Computed values

PBE0-D3(BJ) predicts that the gas-phase reaction Mn(SiH3)(CO)5 → Mn(CO)5 + SiH3 has a Mn-Si distance to the leaving ligand in the reactant of 2.423 Å, a total Wiberg-Mayer bond order to the leaving ligand of 0.47, a relaxed force constant of the bond that breaks of 127 N/m, a Bader charge on the leaving ligand in the reactant of 0.05 e and an electronic dissociation energy to unrelaxed fragments of 264 kJ/mol.